Computed values

crystal & space group & method & heat of formation [eV atom⁻¹] \\
\hline
TlGaSeTe & Fmmm & PBEsol & -0.42 \\